ωB97X-D3(BJ) gives gaseous Ti(vinyl)(NMe2)3 (name: tris(dimethylamido)(vinyl)titanium) a net Hirshfeld charge on the Ti atom of 0.48 e, a sum of Hirshfeld atomic charges over the vinyl group of -0.22 e and a charge per NMe2 ligand (Hirshfeld) of -0.08 e.